## chalcopyrite AgAlSe2 (space group I-42d), neutral Ag vacancy, Ag-rich
r²SCAN+rVV10 results
formation energy: 0.86 eV

## Fe6Ga2Al (space group C2/m, no. 12), neutral V_Fe, Fe-rich
r2SCAN results
formation energy: 1.33 eV

## rock-salt tin selenide, neutral V_Se, Se-rich
r²SCAN+rVV10 results
formation energy: 2.14 eV

## ZnMnSnO4 (space group P4_122, no. 91), neutral V_Mn, Mn-rich
r²SCAN+U results
formation energy: 3.43 eV

## Y2GaCrO6 (space group P2_1/c, no. 14), neutral V_Ga, Ga-rich
r2SCAN results
formation energy: 5.36 eV

## SrAu2Ge2 (space group I4/mmm), neutral Sr vacancy, Sr-rich
LDA results
formation energy: 3.83 eV

## La3Al5O12 garnet, neutral V_O, O-rich
HSE06 results
formation energy: 6.61 eV

## MnPt5As (space group P4/mmm, no. 123), neutral V_Mn, Mn-rich
r2SCAN results
formation energy: 3.13 eV

## Zn2Fe3CrO8 (space group R-3m, no. 166), neutral V_O, O-rich
r²SCAN+U results
formation energy: 4.43 eV

## Ag3GeTe4 (space group I-42m), neutral Te vacancy, Te-rich
r²SCAN+rVV10 results
formation energy: 1.49 eV

## AgMg2InSe4 (space group Cm, no. 8), neutral V_Se, Se-rich
r2SCAN results
formation energy: 1.74 eV

## ordered GeTe0.875Se0.125 (space group R3m, no. 160), neutral V_Ge, Ge-rich
r²SCAN+rVV10 results
formation energy: 0.12 eV